DFT results

Q: What does HSE06 give for monoclinic FrK$_2$Ag$_2$AuBi$_2$ in C2/m, No. 12?
A: The average distance from Au to its 2 nearest neighbors is 2.760 Å and the average distance from Ag to its 2 nearest neighbors is 2.805 Å.

Q: What does r2SCAN give for monoclinic Ba$_2$Cu$_3$AuP$_8$ in C2, No. 5?
A: The average distance from Au to its 2 nearest neighbors is 2.360 Å and the average distance from Cu to its 2 nearest neighbors is 2.226 Å.